First-principles data

r²SCAN+rVV10 run on OH adsorbed on clean zinc-blende ZnS(110), molecular adsorption, coverage 0.82 nm⁻² (remark: the gap nearly closes, so it's sensitive to the cell and method) finished: Bader net charge on the adsorbed molecule or its fragments = -0.64 e, change in vacuum level on adsorption = 0.12 eV, magnitude of the net Hirshfeld spin moment on the adsorbate = 0.04 μ_B
ωB97M-V//ωB97X-D3(BJ) run on gas-phase reaction MoCp2 + SiF(OH)(OSiH3)2 → MoH(OSiF(OSiH3)2)Cp2, second reactant: a molecular model of a silanol beside a fluoride; surface modeled: silica (remark: not checked against measurements) finished: activation enthalpy ΔH‡ at 298 K for the singlet pathway from isolated reactants = 22.5 kJ mol⁻¹
LC-ωPBE-D3(BJ)/SMD//B3LYP-D4 run on aqueous cleavage of the Si-O bond of SiH2(SiH3)-OH (a cluster model of silicon) by acid hydrolysis with H3O⁺, 3 additional explicit water molecules, 1 M etchant, associative mechanism (remark: this method missed its lab check; the change with temperature is unreliable; probably too high, as the hydronium must stay beside the bond) finished: log10 of the pseudo-first-order Eyring rate constant per bond in s⁻¹ at 80 °C and 1 mol/L etchant = 4.0, log10 of the pseudo-first-order Eyring rate constant per bond in s⁻¹ at 160 °C and 1 mol/L etchant = 4.2
r²SCAN on HSE06 geometries run on alpha-GaN, Cd_Ga-B_Ga associate, charge 0, spin 1/2, about C1 symmetry, nucleus: N with 1 B at 1.65 Å and 3 Ga at 2.00 to 2.01 Å, 2.51 Å from the atom with the most spin (remark: in a test radical the isotropic part was over 25% off the all-electron value) finished: isotropic ¹⁴N hfcc = 13.6 MHz, ¹⁴N dipolar HFCC A_dip (A∥ = A_iso + 2A_dip) = 4.49 MHz
optB86b-vdW on r²SCAN geometries run on Ni3Si (Pm-3m), Ti impurity, rich limits from the elemental reference phases or the onset of spontaneous vacancy formation, neglecting secondary compound phases (remark: the same calculation in r2SCAN missed its lab check; this route is in doubt) finished: Ni-rich equilibrium activation enthalpy of diffusion via V_Ni, with its most stable site as the zero of energy = 4.06 eV, equilibrium activation energy for diffusion by the Ni vacancy mechanism, relative to its most stable site (Si-rich limit) = 1.81 eV
r²SCAN+rVV10 run on monoclinic P21/c HfO2 with 6.25% cation-site Mg doping and 3.12% of O sites vacant for charge compensation, film constrained in plane to the (001) net of the polar phase, biaxially strained by -2%, own lowest-energy orientation, alloy modeled by one Hf30Mg2O62 SQS finished: mass density ρ = 9.990 g/cm³, effective phonon frequency of the polar modes = 362 cm-1
HISS run on ordered Hf0.5Zr0.5O2 (Pc), v_O-Si_Hf associate, O site, 2 Hf + 1 Zr neighbours at a mean 2.11 Å, net moment 1 μB at charge -1 and 0 μB at charge -2 (remark: it has rearranged away from the named sites) finished: mass-weighted lattice relaxation ΔQ between the -1 and -2 charge states = 3.79 amu^½ Å, maximum displacement of any atom between the q = -1 and q = -2 geometries = 0.43 Å
rev-vdW-DF2 run on the reaction HCl* → Cl* + H* on Si-terminated NiSi2(111) precovered with 5.2 Cl per nm², 1.15 nm² cell finished: stretched Cl-H bond length in the TS geometry (bond breaking) = 1.51 Å, TS imaginary mode frequency with a frozen slab (absolute value) = 631 cm-1, net adsorbate charge at the transition state from Bader analysis = -0.20 e, zero-point energy correction to the forward activation energy = -0.11 eV
HSE run on α-Al2O3, Cl_O-C_Al associate, most stable geometry for each charge state (remark: not checked against measurements) finished: V_rel (q = 0) = 11.9 Å³, dE_f/dε for biaxial strain in the (001) plane, tension positive, q = 0 = -316 meV/%, strain derivative of the defect formation energy for uniaxial stress along [100] (tensile strain positive), charge state 0, minimum over defect orientations = -155 meV/%, strain derivative of the defect formation energy for uniaxial stress along [100] (tensile strain positive), charge state 0, maximum over defect orientations = -69 meV/%
rev-vdW-DF2 run on single hafnium adatom on the clean (001) face of tetragonal W2N isostructural with β-Mo2N (remark: the surface is metastable, as it has a lower form) finished: adatom–N bond length (shortest) at the lowest-barrier diffusion transition state = 2.53 Å, vertical distance above the clean surface's outermost atom at the saddle of the minimum-barrier hop = 1.77 Å, net Bader charge at the saddle point of the lowest-energy hopping path = 0.73 e, absolute Hirshfeld spin moment of the adatom at the saddle point of the easiest hop = 0.00 μ_B
r²SCAN ΔSCF on r²SCAN+rVV10 geometries run on AlN (0001) face with adsorbed fluorine (F/top-layer Al atomic ratio = 0.75), surface F atom (bonded to Al; 0.1 Å below the adsorbate-free surface's top heavy atom; F-Al 1.66 Å; one of 4 alike) beside intact adsorbed aniline, surface coverage 1.00 nm⁻² (remark: its lab check passed, but had no case like this; the slab has an unscreened polarization field; the slab's own field lowers the top's lines by roughly 0.55 eV against the substrate's; a bond of the surface opens) finished: F 1s core-level binding energy (CLBE, from the surface's pre-adsorption vacuum level, aligned to one measured peak) = 690.33 eV
HSE06 on r²SCAN geometries run on amorphous Ga-Zn oxide (Ga:Zn = 1:1), O atom (bonded to 2 Ga and 2 Zn; 2.98 Å from the defect) at interstitial H (charge -1; as H on metal; nearest metals Zn at 1.6 Å, Zn at 1.7 Å, Ga at 3.2 Å, Ga at 3.2 Å and Ga at 3.5 Å) (remark: such values missed their lab check; a learned potential made the glass; usually not the lowest form at this charge; includes a lasting rearrangement of the glass) finished: ¹⁷O quadrupolar coupling constant C_Q = -2.54 MHz
HSE run on monoclinic HfO2 (P21/c), Lu on Hf's site next to Nb on Hf's site, charge -1, spin 1/2, about C1 symmetry, nucleus: O with 1 Nb at 2.02 Å and 2 Hf at 2.07 to 2.12 Å, 2.02 Å from the atom with the most spin finished: ¹⁷O A_iso = 3.69 MHz, ¹⁷O anisotropic HFCC A_aniso (A∥ = A_iso + 2A_aniso) = -3.72 MHz, spin-up minus spin-down electron count in the atom's Voronoi cell = 0.030 electrons, PAW-sphere p spin population of the atom = 0.003 electrons
RPBE on r²SCAN geometries run on TiSi2 (Cmcm), Sn on Ti's site, rich limits set by the pure elements or spontaneous vacancies, ignoring other compounds (remark: not checked against measurements) finished: defect formation energy of dissolved Sn, Ti-rich chemical potentials, bulk Sn reference = 5.56 eV, defect formation energy of dissolved Sn, Si-rich chemical potentials, bulk Sn reference = 4.18 eV
optB88-vdW//rev-vdW-DF2 run on reaction Ir(CH2CHCH2)(CO)3(g) + 7/4 O2(g) → Ir(s) + CH2CCH2(g) + 3 CO2(g) + 1/2 H2O(g) (remark: this method missed its lab check, putting depositions too far uphill) finished: electronic energy of reaction = -7.47 eV, ΔG_rxn (200 °C, each gas at 1 bar) = -8.41 eV, ΔG_rxn (300 °C, each gas at 1 bar) = -8.60 eV, ΔG_rxn (400 °C, each gas at 1 bar) = -8.79 eV
LAK ΔSCF on r²SCAN geometries run on non-crystalline In–Ga–Zn oxide with [In]:[Ga]:[Zn] = 1:4:1, Ga atom (neighbours O at 1.81, 1.84, 1.88 and 1.98 Å; nearest metal Zn at 2.82 Å; 2.61 Å from the defect) at interstitial H (charge +1; as a hydroxyl; nearest metals Ga at 2.5 Å, Ga at 2.6 Å, Ga at 2.6 Å, Ga at 3.1 Å and Ga at 3.2 Å) (remark: not checked against measurements; a learned potential made the glass; without the cell's charged background, about 0.2 eV higher per unit of positive charge) finished: ΔBE(Ga 2p) relative to the Ga mean in the defect-free film = 0.49 eV
B2GP-PLYP-D3(BJ)//ωB97X-D3(BJ) run on gaseous Cu(allyl), name: (allyl)copper (remark: not checked against measurements) finished: electron affinity E(optimized neutral) − E(optimized anion) = 0.58 eV, vertical detachment energy (VDE) of the anion = 0.63 eV
HSE06-D3(BJ) on r²SCAN+rVV10 geometries run on graphene (free-standing) with a six-atom, single-ring hole whose 6 rim atoms each bear one F, plus one Si atom (remark: r2SCAN+rVV10 missed the one such barrier measured; partly strain, at r2SCAN+rVV10's lattice constant) finished: transition-state energy for permeation relative to the free atom = -0.71 eV, energy relative to an adatom on the pristine sheet, at the transition state for passing through = -0.18 eV
r²SCAN ΔSCF on r²SCAN+rVV10 geometries run on bare monoclinic-phase ZrO2 (001) substrate, surface Zr atom (bonded to 4 O, and to Cl of the adsorbate; 0.5 Å below the adsorbate-free surface's top heavy atom) beside reacted MoO2Cl2 (split into ClMoO2 (on O and Zr) and Cl (on Zr)), surface coverage 0.93 nm⁻² (remark: its lab check passed, but had no case like this; the surface is metastable, as it has a lower form; its calibration, in a metal, may not carry over; other products may be lower; less sure for a transition metal in a compound) finished: Zr 3d5/2 core-level binding energy (CLBE, from the surface's pre-adsorption vacuum level, aligned to one measured peak) = 187.34 eV
PBEsol ΔSCF on r²SCAN+rVV10 geometries run on Si(111) surface with each outermost Si atom capped by one Cl atom, O atom (bonded to 2 Si of the surface) of reacted H2O2 (split into H2O (with no bond to the surface) and O (on Si)), surface coverage 0.87 nm⁻² (remark: not checked against measurements; other products may be lower) finished: ΔBE(O 1s) vs. O bonded to H and O in H2O2(g) = -4.23 eV
r²SCAN run on BeTe (F-43m), in tension along [100], other stresses relaxed finished: transverse strain perpendicular to the loading direction and to [010] at 15% tensile strain = -2.8 %, transverse strain perpendicular to the loading direction and to [010] at 17.5% tensile strain = -3.1 %, transverse strain perpendicular to the loading direction and to [010] at 20% tensile strain = -3.3 %, transverse strain perpendicular to the loading direction and to [010] at 22.5% tensile strain = -3.4 %, transverse strain perpendicular to the loading direction and to [010] at 25% tensile strain = -3.5 %, transverse strain perpendicular to the loading direction and to [010] at 27.5% tensile strain = -3.6 %
HSE run on an O vacancy with added 2 F near the interface of amorphous ZrO2 on amorphous Al2O3, 0.1 Å into the amorphous Al2O3 from interface 1 (remark: one site in one model; its depth differs with its charge; not checked against measurements) finished: binding energy of 2 F relative to free atoms (positive = bound), with the Fermi level at the conduction band minimum of amorphous ZrO2 = 11.53 eV
r²SCAN+rVV10 run on low-cristobalite SiO2(101) (single-silanol coverage: 4.9 nm⁻²), band of the Si-O stretch of O bonded to Hf and Si (mixed with the Hf-O stretch of O bonded to Hf and Si; the higher in wavenumber of 2 such; one mode per cell) at the reacting site after the step Hf-O-H* + SiMe3(NMe2) → Hf-O-SiMe3* + HNMe2 (earlier: HfCl4 binds at O-H and loses Cl as HCl, then H2O replaces the grafted group's Cl with OH, releasing HCl (three times)), cell covering 1.6 square nanometres (remark: such values missed their lab check in r2SCAN+rVV10; the product may have lower forms) finished: harmonic frequency ω = 1064 cm-1, harmonic frequency with H replaced by D = 1062 cm-1
r²SCAN run on amorphous InGaO_x (In/Ga = 3/1), In atom (bonded to 6 O; 3.75 Å from the defect) at an O vacancy holding one H (charge -1; as H on metal; the missing O was bonded to 4 In; nearest metals In at 1.7 Å, In at 2.3 Å, In at 2.4 Å, In at 2.7 Å and In at 3.2 Å) (remark: such values missed their lab check, which had only other elements; a learned potential made the glass; it may ionize in a larger cell; metals trap two of the electrons, and in HSE06 such forms are almost never as stable as charge +1) finished: C_Q(¹¹⁵In) = 173 MHz, asymmetry parameter η of the electric field gradient tensor = 0.18